{"compound": "near-interfacial V_O defect with one F atom added, a-SiO2 on a-InGaZnO4", "system": "0.1 Å from interface 2 on the amorphous SiO2 side", "method": "r2SCAN", "remark": "one site in one model; a nearby site is lower; a lower state of another sort isn't counted; not checked against measurements", "ΔE_pass relative to F2 molecules, EF at mid-gap of a-InGaZnO4 (negative = exothermic) [eV]": -5.34, "ΔE of the reaction defect + HF → passivated defect + 1/2 H2 at EF = midgap of amorphous InGaZnO4 (ΔE < 0 exothermic) [eV]": -2.53}
{"compound": "Ca/Mo co-substituted Pca2₁ HfO2 (Ca on 3.12% of cation sites, Mo on 3.12% of cation sites)", "system": "cell relaxed to zero stress, single Hf30CaMoO64 SQS, lowest-energy polarization inversion path found with no imposed uniformity, 32 f.u.", "method": "r2SCAN+rVV10", "remark": "not checked against measurements", "polarization switching barrier [meV per formula unit]": 46.5}
{"compound": "Nb4N3", "space_group": "#139", "system": "Ta_Nb defect, most favorable crystallographically distinct site", "method": "r2SCAN", "remark": "not checked against measurements", "Ta impurity formation energy, referenced to bulk Ta and bulk Nb [eV]": 0.06}
{"compound": "a-In–Ga–Zn–O with cation ratio In:Ga:Zn = 1:1:2", "system": "O atom (bonded to 2 In and 2 Zn; 3.63 Å from the defect) at two interstitial H from a split H2 (charge 0; as one H on metal and a hydroxyl; the metals nearest to either H are Zn at 1.6 Å, Zn at 2.5 Å, In at 2.6 Å, In at 2.6 Å and In at 2.8 Å)", "method": "r2SCAN", "remark": "not checked against measurements; a learned potential made the glass; with the core hole its sign may differ", "O 1s binding energy shift in the initial-state approximation, relative to the O mean in the pristine film [eV]": -0.24, "initial-state contribution to the O 1s binding energy shift, referenced to the same atom with no defect present [eV]": 0.12}
{"compound": "a-In–Ga–Zn–O with cation ratio In:Ga:Zn = 2:3:1", "system": "H atom (of a hydroxyl; nearest O at 1.005 and 1.63 Å; its O has In at 2.19 Å (which has 6 O), In at 2.20 Å (6 O), In at 2.32 Å (5 O)) at interstitial H (charge +1; as a hydroxyl; nearest metals Ga at 2.6 Å, Zn at 2.6 Å, In at 2.7 Å, In at 2.7 Å and In at 2.7 Å)", "method": "LAK on r2SCAN geometries", "remark": "such values missed their lab check, which had only other elements; a learned potential made the glass; the structure isn't a minimum in HSE06; includes a lasting rearrangement of the glass", "²H quadrupole coupling constant C_Q [MHz]": 0.177, "asymmetry ηQ of the quadrupole coupling tensor": 0.05}
{"compound": "amorphous ZrSiO4 network", "system": "one H2 molecule, at one cell's bottleneck, in a ring of 2 Zr, 3 Si and 5 O atoms, centred 1.96 Å from the nearest atom of the undisturbed glass, closest contact H to O 2.12 Å, at the transition state", "method": "r2SCAN+rVV10", "remark": "a learned potential made the glass", "net AIM charge on the molecule [e]": 0.01, "intramolecular bond length [angstrom]": 0.746, "largest atomic displacement u_max (glass atoms only) [angstrom]": 0.31, "strain energy E_strain of the host glass [eV]": 0.34}
{"compound": "AlH2(N(CH3)2) adsorbed on Al-terminated D023-ZrAl3(110)", "method": "detailed balance with unit sticking on optB88-vdW//rev-vdW-DF2", "remark": "the same calculation in rev-vdW-DF2 missed its lab check on binding energies", "log10 k_des (s⁻¹) at 200 °C": -7.7, "log10 k_des (s⁻¹) at 300 °C": -3.2, "log10 k_des (s⁻¹) at 400 °C": -0.1}
{"compound": "bare β-Si3N4(0001)", "system": "surface Si atom (bonded to 3 N and H; 0.4 Å below the adsorbate-free surface's top heavy atom; one of 2 alike) beside reacted B2H6 (split into B2H5 (on N and Si) and H (on Si)), coverage 0.67 per nm²", "method": "r2SCAN ΔSCF on r2SCAN+rVV10 geometries", "remark": "its lab check passed, but had no case like this; the surface is metastable, as it has a lower form; other products may be lower", "EB(Si 2p3/2) (adsorbate-free surface E_vac = 0, calibrated to one experimental line) [eV]": 107.12, "Si 2p3/2 CLS relative to the substrate component [eV]": 0.32, "initial-state contribution to the substrate-referenced silicon 2p3/2 binding-energy shift [eV]": 0.35, "Si 2p3/2 final-state shift vs. the substrate line [eV]": -0.03}
{"compound": "Mo_Co defect 1.9 Å beneath the Co/Si-terminated (110) surface of CoSi2", "system": "Mo shifts off the site during geometry optimization", "method": "RPBE on rescaled rev-vdW-DF2 geometries", "remark": "the same calculation in rev-vdW-DF2 missed its lab check on pure metals; metastable, as the impurity lies lower away from the site", "substitution energy of Mo for Co relative to solid Mo and ferromagnetic bulk Co [eV]": 1.71}
{"compound": "bare Ta(110)", "system": "ordered monolayer of the thiol C11H22S (R-SH → RS* + ½ H2, R = undec-10-enyl)", "method": "BEEF-vdW on rev-vdW-DF2 geometries", "remark": "this kind of calculation missed its lab check", "optimal packing density among 3.72, 4.35 and 5.21 (lowest energy per molecule) [molecules/nm²]": 3.72}
{"compound": "tungsten diselenide", "system": "knocked-on tungsten atom, 2H, bonded to 6 Se, 150-atom periodic cell, 0 K, lattice optimised with r2SCAN+rVV10, four-index PKA direction [-1 0.5 0.5 0.29], 24° from the closest bond, path 1.0 Å from the Se atom lying 2.3 Å ahead", "method": "r2SCAN molecular dynamics", "max. PKA displacement (E_PKA = 6.91 eV) [angstrom]": 0.86, "max. PKA displacement (E_PKA = 9.95 eV) [angstrom]": 1.11, "max. PKA displacement (E_PKA = 14.3 eV) [angstrom]": 1.82, "max. PKA displacement (E_PKA = 17.2 eV) [angstrom]": 2.03, "max. PKA displacement (E_PKA = 20.6 eV) [angstrom]": 2.46, "max. PKA displacement (E_PKA = 24.8 eV) [angstrom]": 3.22}
{"compound": "a shorted capacitor of polar (Pca21) Hf0.5Zr0.5O2 (001) between Re(0001) electrodes", "system": "8 cation planes thick, ordered alloy, hcp Re strained to fit the film, abrupt single-domain model, polarization counted from cubic fluorite", "method": "PBEsol with a finer k-mesh on r2SCAN+rVV10 geometries", "remark": "the same calculation in HSE06 missed its lab check; the electrode is strained by up to 5.5%", "φBn at the interface where P points from the film into the electrode [eV]": 2.17, "hole injection barrier at the electrode to which the polarization points [eV]": 1.90}